Calculated properties

Ba2ZrMoO6 [I4/mmm, no. 139], neutral vacancy on the Ba sublattice (V_Ba), supercell size: 30 atoms, reference: pure elements | r²SCAN | defect formation energy: 4.7 eV